Calculated properties

[PBEsol] trigonal GaAlBN3 (space group P3m1, trigonal), 2.5 GPa: change in volume = -1.089 %
[PBE] rhombohedral Ba2MgB6O12 (space group R-3, rhombohedral), 4.5 GPa: change in volume = -6.887 %